Q: What does vdW-DF3-opt2 give for a (100)-oriented Au3 Sn4 surface (C2/m) (7.5-Å-thick slab)?
A: The E_vac − E_F is 4.50 eV.

Task: estimate the r2SCAN result for a (110)-oriented film of Ga2 Pd1 Ru1 (with a thickness of about 9 Å).
Answer: E_vac − E_F 4.81 eV

Task: estimate the PBEsol result for a (0001)-oriented Au1 Pd3 Sb6 Sn2 surface (R-3) (3.8-Å-thick slab).
Answer: E_vac − E_F 4.59 eV

Task: estimate the PBEsol result for a (100)-oriented film of Ga2 V1 Zn1 (thickness ≈ 9 Å, Ti substituted for the outermost V).
Answer: E_vac − E_F 4.44 eV

Q: What does r2SCAN give for a (100)-oriented D022 MoNi3 surface (I4/mmm) (3.5-Å-thick slab)?
A: The E_vac − E_F is 4.91 eV.

Q: What does PBEsol give for the (110) surface of Pt3Sn4 (C2/m) (8.0 Å film)?
A: The E_vac − E_F is 4.53 eV.

Task: estimate the MS-PBEl result for a (010)-oriented film of Mo1 Ta1 W2 (thickness: approx. 11 Å, indexing: ordered cell, substitution: Nb for outermost Mo).
Answer: E_vac − E_F 4.63 eV

Q: What does HISS give for a (010)-oriented Au5 Cu6 Ni1 surface (Cmmm) (17.5-Å-thick slab)?
A: The E_vac − E_F is 4.75 eV.

Q: What does SOGGA give for a (100)-oriented La1 Mg1 Sn1 surface (I4/mmm) (6.8-Å-thick slab)?
A: The E_vac − E_F is 3.25 eV.

Q: What does r²SCAN+D3(BJ) give for a nanosheet of Se1 Te3 W2 (Pm) (layer number N = 1) (remark: doubtful)?
A: The E_vac − E_F is 4.45 eV.

Task: estimate the r²SCAN+D4 result for a (001)-oriented Ag2 In1 surface (Pnma) (13.2-Å-thick slab).
Answer: E_vac − E_F 4.20 eV

Task: estimate the HSE06 result for a (100)-oriented Ag1 In1 Sr1 Zn2 surface (Imm2) (8.7-Å-thick slab).
Answer: E_vac − E_F 3.33 eV

Task: estimate the TM result for a (110)-oriented film of As1 La2 Sb1 (~9 Å thick ({100} of the parent cubic lattice), outermost La replaced by Y).
Answer: E_vac − E_F 4.15 eV

Q: What does HSE06 give for a (110)-oriented Al1 Co1 Ni1 Ta1 surface (F-43m) (6.3-Å-thick slab)?
A: The E_vac − E_F is 4.56 eV.

Q: What does vdW-DF2 give for a nanosheet of Se6 Ti2 Zr1 (remark: doubtful)?
A: The E_vac − E_F is 5.66 eV.

Q: What does EV93 give for a (10-10)-oriented Au1 Bi2 Sb1 surface (R-3m) (6.2-Å-thick slab)?
A: The E_vac − E_F is 3.88 eV.